Calculated properties

- MgCd3O4 (P-43m), interstitial Cd: r2SCAN with HSE06 band edges (remark: further charges may be stable) transition level above valence band (+2/+1) 1.71 eV, transition level below conduction band (+2/+1) 0.12 eV, transition level above valence band (+1/0) 1.80 eV, transition level below conduction band (+1/0) 0.03 eV
- baddeleyite (zirconia), complex formed by F at the O position and an interstitial F atom: r2SCAN (remark: F_O–F_i(+2) can rearrange into a lower defect; F_O–F_i can rearrange into a lower defect) transition level above valence band (+2/+1) -0.18 eV
- YSc2In3Se6 (C2/m), F at the Se position, Wyckoff position 4i (0.28, 0, 0.8): HSE06 transition level above valence band (+1/0) 0.71 eV, transition level below conduction band (+1/0) 0.02 eV
- Sr2MnWO6 (001) surface (P21/c), O termination above 2 Sr, from the bulk band edges: r2SCAN+U electron affinity 0.93 eV
- Sr3TeS2 (Immm), S vacancy: r2SCAN+rVV10 with HSE06 band edges (remark: further charges may be stable) emission width at 300 K (electron capture at charge +2) 0.39 eV
- MgVCrO4 (I41/a), random alloy: r2SCAN+U mean sizes of spin moments in atomic spheres (Cr) 2.43 μB, mean sizes of spin moments in atomic spheres (V) 1.51 μB
- SrBi6V4O20 (P-1), neutral missing Bi atom, under Bi-rich conditions, 2i site with fractional coordinates 0.2, 0.71, 0.67: r2SCAN unrelaxed formation energy 9.22 eV, change of net moment 1 μB
- Y0.5Sb1.5S3 (Pnma), substitutionally disordered alloy: r2SCAN+rVV10 mixing energy 20.5 meV/atom, interaction parameter 0.274 eV per shared site, density 4.53 g/cm³, volume above Vegard's law -0.7 %
- NaGeAsS4 (Cmcm): r2SCAN+rVV10 volume 23.8 Å³ per atom
- 3C-silicon carbide, diffusion of Si-site Sb via Si vacancies, q = 0, unpaired electrons: 1: HSE06 (remark: this method missed its lab check) migration barrier (in all three dimensions) 5.05 eV
- Rh2CoSn (I4/mmm), (101) surface, ending in Sn over Rh: r2SCAN work function 4.47 eV
- MgSi2B12 (100) surface (Pnma), Mg termination above 2 Si, from the bulk band edges: HSE06 electron affinity 2.97 eV
- La3CuSiS7 (P63), (11-20) surface, ending in half a plane of Cu2Si2S2 over 2 S: r2SCAN surface energy 0.90 J/m²
- TlYTe2 (R-3m), (10-14) surface, ending in Te over TlY: r2SCAN+rVV10 surface energy 0.42 J/m²
- monoclinic hafnium oxide, complex formed by Nb at the Hf position and a missing Hf atom: r2SCAN (remark: Nb_Hf–v_Hf(-4) may not be converged; Nb_Hf–v_Hf can rearrange into a lower defect; v_Hf(-4) may not be converged) binding energy (positive if they attract) (Nb_Hf(0) + v_Hf(-4) → Nb_Hf–v_Hf(-4)) 0.41 eV
- CaYCuTeSe2 (Cmcm), Cr on Cu's site: r2SCAN+rVV10 with HSE06 band edges (remark: further charges may be stable) emission width at 300 K (electron capture at charge +1) 0.28 eV
- BiNi2BP2O10 (P21/m), interchange of one Bi atom and one Ni atom, charge: 0: r2SCAN+U energy to exchange two nearby atoms 2.07 eV
- Mo4CrSi3 (110) surface (I4/mcm), half a layer of Si termination above 2 Mo: r2SCAN surface energy 2.46 J/m²
- C-type scandium oxide, complex formed by N at the O position and a missing O atom: HSE06 net spin moment (charge +4) 1 μB, net spin moment (charge +2) 1 μB, net spin moment (charge +1) 0 μB, net spin moment (charge 0) 1 μB, net spin moment (charge -1) 0 μB
- Ba2InTaO6 (Fm-3m), In on Ba's site, in the growth that favours it most: r2SCAN with HSE06 band edges (remark: further charges may be stable) formation energy with Fermi level at valence band top (charge +1) -0.51 eV, formation energy with Fermi level at valence band top (charge 0) 1.97 eV, formation energy with Fermi level at valence band top (charge -1) 4.38 eV, formation energy with Fermi level at valence band top (charge -2) 9.90 eV, formation energy with Fermi level at valence band top (charge -3) 14.77 eV
- DySb (Fm-3m), (100) surface, ending in DySb over DySb: r2SCAN+rVV10 work function 4.17 eV
- Si3N4, Br migration by the interstitial mechanism, β-phase, charge -1: r2SCAN (remark: this method missed its lab check) migration barrier (along [0 0 1]) 0.03 eV
- YScZn2Sn2 (0001) surface (P63/mmc), half a layer of Y termination above Sn: r2SCAN surface energy 1.28 J/m²
- Sr2Ga2S5 (010) surface (Pbca), S termination above S and 2 Sr: r2SCAN surface energy 0.79 J/m²
- MnSc2TeO8 (Cmmm), (010) surface, ending in 2 O over MnSc2TeO4: r2SCAN+U empty surface states below conduction bottom 0.19 eV, tensile surface stress averaged over directions 1.3 N/m
- Zr2InC MAX phase (P63/mmc), neutral missing In atom, In-rich: r2SCAN formation energy 2.81 eV
- tin monosulfide (010) surface (P212121), half a layer of Sn termination above Sn: r2SCAN+rVV10 outer atoms move out from slab middle (Sn) -0.13 Å
- alpha-tin monoxide (P4/nmm), complex formed by F at the O position and a missing Sn atom: HSE06 net spin moment (charge -1) 0 μB
- zinc arsenate (P21/c), missing O atom, on the 4e position, fractional coordinates 0.28, 0.64, 0.47: r2SCAN with HSE06 band edges (remark: further charges may be stable) transition level above valence band (+2/0) 2.19 eV, transition level below conduction band (+2/0) 2.19 eV
- Ba6InN (C2/m): r2SCAN+rVV10 volume 42.2 Å³ per atom
- V2O3(SeO3)2 (P21/c), F at the O position, crystallographic site 4e at (0.06, 0.54, 0.84), synthesis conditions most favoring the defect: r2SCAN+rVV10 with HSE06 band edges (remark: further charges may be stable) formation energy with Fermi level in mid gap -0.14 eV
- calcium indate (Fd-3m), antisite Ca on the In sublattice, under the most favorable growth conditions for the defect: r2SCAN with HSE06 band edges (remark: further charges may be stable) formation energy with Fermi level at valence band top (charge +1) 2.86 eV, formation energy with Fermi level at valence band top (charge 0) 1.94 eV, formation energy with Fermi level at valence band top (charge -1) 2.88 eV